Computed values

Compound  Symmetry  Method  Calculated band gap [eV]
tetragonal oxygen  P4₂/mnm  sX-LDA  5.9
orthorhombic SnAg₅  Amm2  rMS-RPBEl  0.0
rhombohedral HfY₂MgO₆  R3̄  DFT-LDA  4.4
orthorhombic Hf₂InYO₇  Imma  HSE06 hybrid DFT  2.7